1. Eu2Y(0001) surface (P63/mmc, hexagonal): r²SCAN+rVV10 workfunction 3.08 eV